Computed values

the Bethe-Salpeter equation (on r2SCAN's bands, from G0W0's gap) run on K₁₁InP₄O₁₆ [P1, no. 1], gap: G0W0 finished: calculated excitation energy of the lowest bright exciton (using the G0W0 quasiparticle gap) = 5.24 eV